Computed values

When monoclinic Rb2TlAuS2 (rubidium thallium gold sulfide) in C2/c, #15 is calculated with GGA-PBEsol, the theoretical minimum vertical gap between the valence and conduction bands is 1.75 eV.
We ran r2SCAN+U+rVV10 on monoclinic NbVCl4 (niobium vanadium chloride) in P2/c, #13 and found that its theoretical minimum vertical gap between the valence and conduction bands is 1.63 eV.
We ran HSE on monoclinic IrSBr5 in C2, #5 and found that its theoretical minimum vertical gap between the valence and conduction bands is 2.48 eV.
We ran HSE on Li2TiSiO5 in P4/nmm and found that its theoretical minimum vertical gap between the valence and conduction bands is 5.65 eV, its mass per unit volume is 3.10 g/cm^3 and its E_hull (compound itself excluded from the hull) is -12 meV/atom.
When cubic Cs2SrCaH6 (cesium strontium calcium hydride) in Fm-3m, #225 is calculated with HSE, the theoretical minimum vertical gap between the valence and conduction bands is 4.08 eV.
We ran r2SCAN0 on hexagonal K2LiAlF6 (potassium lithium aluminum fluoride) in P6_3mc, #186 and found that its theoretical minimum vertical gap between the valence and conduction bands is 11.42 eV, its mass per unit volume is 3.09 g/cm^3 and its E_hull (compound itself excluded from the hull) is 10 meV/atom. Experiment gives K2LiAlF6 (high-temperature form, P3m1) a density of 2.996 g/cm³ (single crystal, directly measured density).
When orthorhombic CoScAlO4 (cobalt scandium aluminum oxide) in Imma, #74 is calculated with r2SCAN+U, the theoretical minimum vertical gap between the valence and conduction bands is 3.75 eV.
We ran HSEsol on CsNaHgCl4 in I-4 and found that its theoretical minimum vertical gap between the valence and conduction bands is 4.61 eV, its mass per unit volume is 3.44 g/cm^3 and its E_hull (compound itself excluded from the hull) is 37 meV/atom.
When triclinic K-Tl-Pb compound K6Tl2Pb7 in P1, #1 is calculated with HSE, the theoretical minimum vertical gap between the valence and conduction bands is 0.52 eV.
We ran r2SCAN+rVV10 on monoclinic NaCrF3 (sodium chromium fluoride) in C2/c, #15 and found that its theoretical minimum vertical gap between the valence and conduction bands is 1.63 eV.
When orthorhombic KCdSbTe2S in Cmc2_1, #36 is calculated with r²SCAN, the theoretical minimum vertical gap between the valence and conduction bands is 1.15 eV.
We ran r2SCANh on rhombohedral Mg19Al6O28 (magnesium aluminum oxide) in R-3m, #166 and found that its theoretical minimum vertical gap between the valence and conduction bands is 6.62 eV and its mass per unit volume is 3.63 g/cm^3.
When tetragonal lithium lutetium fluoride in I4_1/a, #88 is calculated with PBE0, the theoretical minimum vertical gap between the valence and conduction bands is 10.78 eV, the mass per unit volume is 6.14 g/cm^3 and the E_hull (compound itself excluded from the hull) is -37 meV/atom. When it is measured, the band gap is 11.0 eV (scheelite) and the density is 6.186 g/cm³ (scheelite, 300 K).
We ran HSE on tetragonal HfONH in P-42_1m, #113 and found that its theoretical minimum vertical gap between the valence and conduction bands is 4.86 eV.
We ran HSE on rhombohedral MgPO3F in R-3, #148 and found that its theoretical minimum vertical gap between the valence and conduction bands is 8.27 eV.
When Mg2CoMnO4 in P2 is calculated with r2SCAN+U, the theoretical minimum vertical gap between the valence and conduction bands is 2.52 eV.